First-principles data

## CoAsS (010) (Pca21) on top of Ge (100) (Fd-3m)
r²SCAN+rVV10 with HSE06 band edges results
band offset VBM(film) − VBM(substrate): -0.841 eV
band offset CBM(film) − CBM(substrate): 0.272 eV

## double-layer Sr2CuO2Br2
r²SCAN+rVV10 results
remark: this method failed a lab check: normal stiffness
interlayer normal stiffness: 37.1 GPa/nm

## Cu2S (101) (P43212) on top of BaSnO3 (110) (Pm-3m)
r²SCAN+rVV10 with HSE06 band edges results
band offset VBM(film) − VBM(substrate): 2.10 eV
band offset CBM(film) − CBM(substrate): 0.834 eV

## P-3m1 ZrTe2(0001) on Pmc21 AlInN2(100) [wurtzite (11-20)], fit 3
r²SCAN+rVV10 results
closest atomic contact across the interface: 3.04 Å
interface dipole Δ: 0.0411 eV

## K2PdCl4 (100) (P4/mmm) on top of GaAs (111)B (F-43m)
r²SCAN+rVV10 with HSE06 band edges results
band offset VBM(film) − VBM(substrate): -2.31 eV
band offset CBM(film) − CBM(substrate): -0.566 eV

## CaSnO3 (100) (Pnma) on SiC (110) (F-43m)
r²SCAN+rVV10 results
W_sep: 3.60 J/m^2
closest atomic contact across the interface: 1.66 Å
interface dipole Δ: -0.796 eV

## P63/mmc Hf(0001) on R-3m Ba3V2O8(01-15), fit 3
r²SCAN+rVV10 results
remark: this method failed a lab check: work of separation
W_sep: 2.18 J/m^2

## HoAs (100) (Fm-3m) on TbAs (100) (Fm-3m)
r²SCAN+rVV10 results
W_sep: 1.87 J/m^2
closest atomic contact across the interface: 2.88 Å
contact potential difference Φ(film) − Φ(substrate): 0.0650 eV

## Ca3VN3 (100) (Cmcm) on HfO2 (100) (P42/nmc), coincidence cell 2
r²SCAN+rVV10 results
W_sep: 1.39 J/m^2
closest atomic contact across the interface: 2.08 Å
interface dipole Δ: -1.07 eV

## Na (111) (Im-3m) on TaO2 (100) (P42/mnm)
r²SCAN+rVV10 results
W_sep: 0.898 J/m^2
closest atomic contact across the interface: 2.30 Å
contact potential difference Φ(film) − Φ(substrate): -1.73 eV

## BP (110) (F-43m) on top of AlAs (110) (F-43m)
r²SCAN+rVV10 with HSE06 band edges results
band offset VBM(film) − VBM(substrate): 0.448 eV
band offset CBM(film) − CBM(substrate): 0.418 eV

## Ca2SnO4 (010) (Pbam) on top of CaF2 (111) (Fm-3m)
r²SCAN+rVV10 with HSE06 band edges results
band offset VBM(film) − VBM(substrate): 2.60 eV
band offset CBM(film) − CBM(substrate): -2.42 eV

## FeHf gate on ZrO2
r²SCAN results
remark: a learned potential made the glass; this method failed a lab check: effective work function on HfO₂
metal gate effective work function: 3.76 eV

## Cs2ZrCl6 (111) (Fm-3m) on top of CaCd2As2 (0001) (P-3m1)
r²SCAN+rVV10 with HSE06 band edges results
band offset VBM(film) − VBM(substrate): -4.38 eV
band offset CBM(film) − CBM(substrate): -0.365 eV

## Dy/SiGe (100) Schottky contact
r²SCAN with HSE06 band edges results
remark: 4f levels left out
ΦBn: 0.299 eV
ΦBp: 0.736 eV

## Ga2Se3 (010) (Cc) on SrTiO3 (110) (Pm-3m)
r²SCAN+rVV10 results
W_sep: 1.02 J/m^2
closest atomic contact across the interface: 1.88 Å
interface dipole Δ: 1.04 eV

## P-4m2 CdZnTe2(100) [zincblende (110)] on F-43m CdTe(110)
r²SCAN+rVV10 results
W_sep: 0.784 J/m^2
closest atomic contact across the interface: 2.65 Å
interface dipole Δ: 0.0906 eV

## Au (111) (Fm-3m) on GeTe (11-20) (R3m)
r²SCAN+rVV10 results
closest atomic contact across the interface: 2.54 Å
interface dipole Δ: 0.641 eV

## YSi (010) (Cmcm) on Hf5Si3 (10-11) (P63/mcm)
r²SCAN+rVV10 results
W_sep: 2.41 J/m^2
closest atomic contact across the interface: 2.67 Å
contact potential difference Φ(film) − Φ(substrate): -1.22 eV

## NbSi2/Ga2AsP (110) Schottky contact
r²SCAN results
specific interfacial energy: 1.27 J/m^2

## Fm-3m Al(100) on R-3c NdAlO3(01-12), fit 3
r²SCAN+rVV10 with HSE06 band edges results
remark: this method failed a lab check: a barrier's change between two metals on one substrate; 4f levels left out
ΦBn: 2.21 eV
ΦBp: 3.46 eV

## C2/c Ta2O5(100) on Fm-3m Rb2S(111)
r²SCAN+rVV10 results
W_sep: 0.311 J/m^2
closest atomic contact across the interface: 2.96 Å
interface dipole Δ: 1.50 eV

## TiN (100) (Fm-3m) on Sm2O2Te (103) (I4/mmm)
r²SCAN+rVV10 results
remark: this method failed a lab check: work of separation
W_sep: 0.960 J/m^2

## GaN channel with a BO1.09N0.27 dielectric
r²SCAN with hybrid band edges results
remark: a learned potential made the glass; this method failed a lab check: barrier for electrons
conduction band offset (insulator minus the semiconductor): 4.27 eV

## RhSi/Si (110) Schottky contact
r²SCAN with HSE06 band edges results
ΦBn: 0.654 eV
ΦBp: 0.465 eV
observed: RhSi on Si: Schottky barrier for electrons = 0.75 eV (n-type Si), Schottky barrier for holes = 0.33 eV (p-type)

## InGaP2 (100) (P-4m2) [zincblende (110)] on InP (110) (F-43m)
r²SCAN+rVV10 results
W_sep: 1.78 J/m^2
closest atomic contact across the interface: 2.38 Å
interface dipole Δ: 0.227 eV

## TeO2 (101) (P41212) on HfSe2 (0001) (P-3m1), coincidence cell 2
r²SCAN+rVV10 results
W_sep: 0.253 J/m^2
closest atomic contact across the interface: 3.17 Å
interface dipole Δ: 0.0479 eV

## NiGe (001) (Pnma) on BN (0001) (P63/mmc)
r²SCAN+rVV10 results
remark: this method failed a lab check: work of separation
W_sep: 0.347 J/m^2

## PrHg (110) (Pm-3m) on CdSe (110) (F-43m)
r²SCAN+rVV10 results
closest atomic contact across the interface: 2.75 Å
interface dipole Δ: -1.04 eV

## monolayer PbI2 stacked on monolayer In2Se3-tet
r²SCAN+rVV10 results
binding energy per unit area: 9.61 meV/Å^2
vertical distance between the layers: 3.65 Å
interface dipole Δ: -0.0486 eV

## KSmS2 (10-14) (R-3m) covered by CoAl (110) (Pm-3m)
r²SCAN+rVV10 with HSE06 band edges results
remark: this method failed a lab check: a barrier's change between two metals on one substrate; 4f levels left out
ΦBn: 0.378 eV
ΦBp: 2.71 eV

## TmMg (100) (Pm-3m) on NiSi (001) (Pnma)
r²SCAN+rVV10 results
W_sep: 3.73 J/m^2
closest atomic contact across the interface: 2.61 Å
contact potential difference Φ(film) − Φ(substrate): -1.64 eV